Simulation summary

compound & space group & case & method & remark & result \\
\hline
Al1 Ca2 Cu4 Zn3 & P-4m2 & neutral Cu-on-Zn antisite (Cu(Zn)) (4-fold site), periodic cell with 30 atoms & HSE06 & - & density of states within about 0.4 eV of the Fermi energy 0.359 states/eV per atom \\
Ba1 Co2 Ge2 & I4/mmm & substitutional Zn impurity at the Co site (Zn(Co)), 10% Zn doping & r2SCAN+rVV10 & - & density of states within about 0.4 eV of the Fermi energy 0.597 states/eV per atom \\
Rh1 Ru4 & P-3m1 & substitutional Au impurity at the Ru site (Au(Ru)) (site 4 of 4), 12.5% Au doping & revTPSS & - & density of states within about 0.4 eV of the Fermi energy 0.939 states/eV per atom \\
Al1 C2 Nb4 & Cmcm & substitutional Ge impurity at the Al site (Ge(Al)), sublattice concentration 1/4 & r2SCAN & - & density of states within about 0.4 eV of the Fermi energy 0.399 states/eV per atom \\
C4 Mo1 Ta2 W1 & P3m1 & - & PBEsol & - & density of states within about 0.4 eV of the Fermi energy 0.481 states/eV per atom \\
Fe1 O6 Pd2 & - & substitutional Co impurity at the Pd site (Co(Pd)) in a sheet, sublattice concentration 1/8 & HSE06 & - & density of states within about 0.4 eV of the Fermi energy 0.000 states/eV per atom; total magnetic moment per cell 9 μB; maximum site-projected spin moment 2.924 μB \\
Mo1 N8 Ta2 W5 & P1 & neutral vacancy on the N sublattice (V(N)) (site 3 of 8), periodic cell with 32 atoms & r2SCAN & - & density of states within about 0.4 eV of the Fermi energy 0.372 states/eV per atom \\
Ag1 Au2 & I4/mmm & neutral O interstitial defect (O(i)), periodic cell with 27 atoms & PBEsol & doubtful & density of states within about 0.4 eV of the Fermi energy 0.244 states/eV per atom \\
Al1 Hf2 Mn8 Nb1 & P3m1 & substitutional Zr impurity at the Hf site (Zr(Hf)) (next to 3 Al, 12 Mn and 1 Nb), sublattice concentration 1/6 & BEEF-vdW & - & density of states within about 0.4 eV of the Fermi energy 1.230 states/eV per atom; DOS spin polarization near EF 5.23 %; total magnetic moment per cell 4.281 μB; maximum site-projected spin moment 0.933 μB \\
L12 Pt3Sn & - & - & optB86b-vdW & - & density of states within about 0.4 eV of the Fermi energy 0.344 states/eV per atom \\
YZrAs & P4/nmm & P substituting for As, 1 in 8 & r2SCAN & - & density of states within about 0.4 eV of the Fermi energy 0.724 states/eV per atom \\
Au2 Cu3 Zn3 & Pmmm & substitutional Ni impurity at the Cu site (Ni(Cu)) (next to 4 Au, 4 Cu and 4 Zn), sublattice concentration 1/12 & r2SCAN+rVV10 & - & density of states within about 0.4 eV of the Fermi energy 0.292 states/eV per atom \\
Nb7 Ta1 & I4/mmm & neutral vacancy on the Ta sublattice (V(Ta)), periodic cell with 32 atoms & PBEsol & - & density of states within about 0.4 eV of the Fermi energy 1.350 states/eV per atom \\
Al1 Ni9 Ta2 & P4/mmm & neutral vacancy on the Ta sublattice (V(Ta)), periodic cell with 48 atoms & PBEsol & - & density of states within about 0.4 eV of the Fermi energy 0.370 states/eV per atom \\
Ir1 Pd3 Sc4 & P4/mmm & neutral Pd-on-Sc antisite (Pd(Sc)) (next to 8 Pd and 6 Sc), periodic cell with 32 atoms & HSE06 & - & density of states within about 0.4 eV of the Fermi energy 0.439 states/eV per atom \\
Al4 Sn1 Y1 & F-43m & neutral Y-on-Sn antisite (Y(Sn)), periodic cell with 48 atoms & LDA & - & density of states within about 0.4 eV of the Fermi energy 0.577 states/eV per atom \\
Bi1 In10 Sn4 & I4/m & substitutional Ag impurity at the In site (Ag(In)) (8-fold site), sublattice concentration 1/20 & HSE06 & - & density of states within about 0.4 eV of the Fermi energy 0.327 states/eV per atom \\
NaCl-type ruthenium monohydride & - & substitutional Mn impurity at the Ru site (Mn(Ru)), sublattice concentration 1/16 & HSE12 & doubtful: the cell isn't fully relaxed & density of states within about 0.4 eV of the Fermi energy 0.364 states/eV per atom; DOS spin polarization near EF -13.64 %; total magnetic moment per cell 2.484 μB; maximum site-projected spin moment 3.933 μB \\
Ge1 Sb1 V6 & Pm-3 & substitutional Si impurity at the Ge site (Si(Ge)), sublattice concentration 1/4 & r2SCAN+D3(BJ)+SOC & - & density of states within about 0.4 eV of the Fermi energy 1.047 states/eV per atom \\
hexagonal Sb2Te & - & Lu-for-Sb substitution (site 1 of 3), 1 in 24 & HSEsol & - & density of states within about 0.4 eV of the Fermi energy 0.178 states/eV per atom \\
B1 Ca1 Pt3 & P-31m & neutral native B interstitial (B(i)), periodic cell with 30 atoms & r2SCAN & - & density of states within about 0.4 eV of the Fermi energy 0.318 states/eV per atom \\
C6 Hf2 Si3 W1 & P3m1 & - & PBEsol & - & density of states within about 0.4 eV of the Fermi energy 0.219 states/eV per atom \\
Ca1 Ga2 Sn1 & Pnma & substitutional Ge impurity at the Sn site (Ge(Sn)), sublattice concentration 1/8 & LDA & - & density of states within about 0.4 eV of the Fermi energy 0.269 states/eV per atom \\
Al2 Mn1 Pd1 Pt2 Ti2 & P-4m2 & neutral Al-on-Ti antisite (Al(Ti)), periodic cell with 32 atoms & BEEF-vdW & - & density of states within about 0.4 eV of the Fermi energy 0.527 states/eV per atom \\